Computed values

Q: What does ωB97X-D3(BJ) give for gas-phase N2H4 activation by PtCl2(CO) through oxidative addition to yield Pt(NH2)2Cl2(CO)?
A: The Pt partial charge in the first reactant (Hirshfeld scheme) is 0.41 e, the interatomic distance of the second reactant's N–N bond involved in the reaction is 1.42 Å, the N–N Mayer BO (reacting bond of reactant 2) is 1.08 and the reaction-site N charge in the second reactant from Hirshfeld population analysis is -0.23 e.

Task: estimate the ωB97X-D3(BJ) result for gas-phase CH3OH activation by Pt(CH3)2 through oxidative addition to yield PtH(CH3O)(CH3)2.
Answer: Pt partial charge in the first reactant (Hirshfeld scheme) 0.17 e, separation between the O and H atoms of the second reactant's reacting bond 0.96 Å, Mayer bond order of the second reactant's reacting oxygen–hydrogen bond 0.98 and Hirshfeld partial charge on the O atom of the second reactant -0.26 e

Task: estimate the ωB97X-D3(BJ) result for the gas-phase oxidative addition PtCl2(CO) + NH3 → PtH(NH2)Cl2(CO).
Answer: Pt partial charge in the first reactant (Hirshfeld scheme) 0.41 e, separation between the N and H atoms of the second reactant's reacting bond 1.01 Å, Mayer bond order of the second reactant's reacting nitrogen–hydrogen bond 1.00 and Hirshfeld partial charge on the N atom of the second reactant -0.33 e

Q: What does ωB97X-D3(BJ) give for gas-phase H2 activation by PtCl2(CO) through oxidative addition to yield PtH2Cl2(CO)?
A: The Pt partial charge in the first reactant (Hirshfeld scheme) is 0.41 e, the interatomic distance of the second reactant's H–H bond involved in the reaction is 0.76 Å and the H–H Mayer BO (reacting bond of reactant 2) is 1.00.

Q: What does ωB97X-D3(BJ) give for the gas-phase oxidative addition Pt(CH3)2(CO)2 + H2 → PtH2(CH3)2(CO)2?
A: The Pt partial charge in the first reactant (Hirshfeld scheme) is 0.27 e, the interatomic distance of the second reactant's H–H bond involved in the reaction is 0.76 Å and the H–H Mayer BO (reacting bond of reactant 2) is 1.00.

Q: What does ωB97X-D3(BJ) give for gas-phase HCl activation by Pt(CH3)2(CO) through oxidative addition to yield PtH(CH3)2Cl(CO)?
A: The Pt partial charge in the first reactant (Hirshfeld scheme) is 0.26 e, the separation between the Cl and H atoms of the second reactant's reacting bond is 1.28 Å, the Mayer bond order of the second reactant's reacting chlorine–hydrogen bond is 0.99 and the Hirshfeld partial charge on the Cl atom of the second reactant is -0.13 e.